{"formula": "ScAlN2", "sg": "No. 123", "xc": "GW (G0W0@LDA)", "theoretical band gap [eV]": 1.7}